First-principles data

Cd2HgSeTe2 in Cmc21 by Stillinger-Weber (force field) => lowest zone-centre optic mode frequency (negative when imaginary) 50.24 cm-1
AgCoF4 in P2/m by PBEsol => theoretical largest energy gap near the Fermi level 0.809 eV, theoretical energy of the lowest unoccupied state relative to the highest occupied state 0.172 eV
orthorhombic ordered Ba0.25Sr0.75O in Cmmm, lead at the barium position (PbBa), 1 in every 4 substituted by r²SCAN => substitution energy 3.03 eV
rhombohedral MgB in R-3m, (11-20) facet, 9.4 Å thin film by HISS (remark: doubtful) => electronic density of states near the Fermi level (within about 0.2 eV) 0.284 states/eV per atom
CTAS (Ca3Al3Si2TaO14), germanium at the aluminum position (GeAl), 1 in every 9 substituted by HSE06 => substitution energy 5.91 eV
La4SbSe2S in Imma, (110) surface, 15.2 Å film by LDA (remark: doubtful) => electronic density of states near the Fermi level (within about 0.2 eV) 0.450 states/eV per atom
monoclinic SnTiNb2S8 in C2, 2D sheet, number of layers: 1 by r2SCAN+SOC (remark: doubtful: it includes the strain energy of another functional's geometry) => E_f -1.03 eV/atom
CaV2O6 in C2/m, Ge substituting for O (site 3 of 3), 1 in 18 by AM05 (remark: doubtful: differences from other cells or methods may come from unequal k-meshes, smearings or other settings) => largest atomic spin magnetic moment 0.630 μ_B
trigonal CsTiO6I in P312 by PBEsol (remark: without LO-TO splitting) => maximum zone-center phonon frequency (no LO-TO splitting) 669 cm-1
orthorhombic AgCu4Al3 in Pmma, neutral silver-on-aluminum antisite defect (AgAl) (site 1 of 3), 32-atom simulation cell by LDA => electronic density of states near the Fermi level (within about 0.4 eV) 0.236 states/eV per atom
monoclinic ordered YSc0.5Ga0.5N2 in C2/m, (010) facet, 8.1 Å thin film by PBEsol => surface energy per unit area 2.29 J/m²
Mg3Pd in P63cm, neutral Pd vacancy, 24-atom cell by MS-B86bl => electronic density of states near the Fermi level (within about 0.4 eV) 0.419 states/eV per atom
orthorhombic TiAl3Cu12 in Fmm2 by SOGGA (remark: doubtful: it includes the strain energy of another functional's geometry) => E_f -0.17 eV/atom
rhombohedral potassium azide in R-3m by r²SCAN => effective mass of electrons 1.05 m₀
rhombohedral Sr4Ag in R-3m, palladium at the silver position (PdAg), 1 in every 7 substituted by HSE06 => electronic density of states near the Fermi level (within about 0.4 eV) 0.841 states/eV per atom
tetragonal PtCuAl6 in P4/mmm, neutral aluminum-on-platinum antisite defect (AlPt), 32-atom simulation cell by revTPSS => electronic density of states near the Fermi level (within about 0.4 eV) 0.314 states/eV per atom